DFT-HSE06 predicts that O replacing Se in 2H-WSe2 (chemical potentials referenced to the elemental phases) (remark: not checked against measurements) has a formation energy with Fermi level in mid gap of -1.28 eV, a most stable charge with Fermi level in mid gap of 0.00 e and a formation energy with Fermi level at valence band top (charge 0) of -1.28 eV.
r2SCAN-D4/SMD//B3LYP-D4 gives water-induced Si–H scission in Si(OH)F2-H under aqueous conditions (alternative associative route rather than the lowest found, in neat water with 3 additional explicit waters) (remark: this method missed its lab check) a Gibbs energy barrier at 25 °C (largest rise from the reactants or any minimum reached first) of 56.4 kJ/mol.
r2SCAN-D4/SMD//B3LYP-D4 predicts that the aqueous oxidation of the Si-Si bond of SiH2-SiH2 in the ring SiH2(SiH2)5 (a cluster model of amorphous silicon) by HO2⁻ (explicit solvation by 3 extra waters, 1 molar etchant, oxidation in more than one elementary step) (remark: this method missed its lab check; the change with temperature is unreliable) has a log10 of the Eyring rate per bond in s⁻¹ (80 °C, 1 mol/L of etchant) of 6.4.
DFT-PBEsol predicts that cerium-doped ZrO2 in the polar Pca2_1 phase, Ce on 6.25% of cation sites (biaxially strained (-1%) (111) film, single Zr30Ce2O64 SQS, coherent polarization reversal through the tetragonal structure) (remark: the same calculation in r2SCAN+rVV10 missed its lab check; real films switch at far lower fields) has an intrinsic coercive field from the path's steepest slope (forward) of 7.6 MV/cm and an intrinsic coercive field from the path's steepest slope (backward) of 8.0 MV/cm.
binary-encounter-Bethe (BEB) theory on Hartree-Fock orbitals with an ωB97M-V threshold predicts that gaseous Ta(O)H(OiPr)2 (name: hydridodiisopropoxooxotantalum) (remark: not checked against measurements; Hartree-Fock's electronic state may differ from DFT's) has an electron-impact ionization rate coefficient (Maxwellian electrons, kT = 2 eV) of 2.8e-16 m³/s, an electron-impact ionization rate coefficient (Maxwellian electrons, kT = 3 eV) of 2.9e-15 m³/s, an electron-impact ionization rate coefficient (Maxwellian electrons, kT = 5 eV) of 2.3e-14 m³/s and an electron-impact ionization rate coefficient (Maxwellian electrons, kT = 10 eV) of 1.4e-13 m³/s.
PBE0-D3(BJ) gives the gas-phase reaction BH2Et → BH + C2H6 (remark: not checked against measurements) a reaction enthalpy at 298 K of 374.1 kJ/mol and a reaction entropy at 298 K and 1 bar of 118 J/(mol K).
DFT-r2SCAN predicts that an O atom (neighbours Zn at 1.90 Å (which has 3 O), In at 2.21 Å (4 O), In at 2.27 Å (4 O), In at 2.37 Å (6 O); 2.87 Å from the defect) at an O vacancy (charge +1; the missing O was bonded to 1 In and 3 Zn; nearest metals In at 2.2 Å, Zn at 2.2 Å, Zn at 2.3 Å, Zn at 2.5 Å and Zn at 3.7 Å) in amorphous In-Ga-Zn oxide (In:Ga:Zn = 2:1:2) (remark: not checked against measurements; a learned potential made the glass; it may ionize in a larger cell; this form is never the stable one in HSE06) has an isotropic ¹⁷O hyperfine coupling of -95.0 MHz, a principal ¹⁷O hyperfine value (smallest in size) of -84.0 MHz, a principal ¹⁷O hyperfine value (middle in size) of -85.0 MHz and a principal ¹⁷O hyperfine value (largest in size) of -115 MHz.
ωB97X-D3(BJ) predicts that gaseous RuH(OSiH3)(acac)2(CO) (acac: acetylacetonate) (remark: a species has a lower, rearranged form) has a dipole moment of 1.74 D.